Simulation summary

According to transition-state theory on ωB97M-V//r2SCAN+rVV10, the reaction O-H* + Y(MeCp)3 → O-Y(MeCp)2* + MeCpH (Y(MeCp)3 = tris(methylcyclopentadienyl)yttrium) at a full inhibitor layer of (dimethylamino)trimethylsilane (bound by SiMe3(NMe2) + H* → SiC3H9* + C2H7N; 2.5 per nm²) on amorphous HfO2 with 6.7 OH per nm² (1.19 nm² cell, gas at 10 Pa) (remark: not checked against measurements; a surface atom is drawn up, over an unknown barrier; an unconfirmed saddle; one patch of a glass that a learned potential made; with estimated vibrations) has an activation energy of the reaction from the adsorbed state, from the local Arrhenius slope at 250 °C of 2.54 eV, a log10 of the first-order rate constant for reaction of the adsorbed species, in s⁻¹, at 250 °C of -13.4, a log10 of the backward rate constant (s⁻¹) at 250 °C of 6.2 and a log10 of the reactive uptake coefficient at 250 °C of -22.4.
According to transition-state theory on optB88-vdW//r2SCAN+rVV10, the reaction Mo(PhEt)2 → Mo(PhEt)* + PhEt (Mo(PhEt)2 = bis(ethylbenzene)molybdenum) on a-SiO2 (4.1 Si-CH3/nm²) (1.45 nm² cell, gas at 10 Pa) (remark: r2SCAN+rVV10 missed its lab check on sticking probabilities; a higher saddle may lie on the way; a lower path may exist; an unconfirmed saddle; from a constrained structure, not a true saddle; may include the release of crowding strain; one patch of a glass that a learned potential made; the slab may have a lower form) has an activation energy of the reaction from the adsorbed state, from the local Arrhenius slope at 250 °C of 1.63 eV, a log10 of the first-order rate constant for reaction of the adsorbed species, in s⁻¹, at 250 °C of -1.9 and a log10 of the reactive uptake coefficient at 250 °C of -18.7.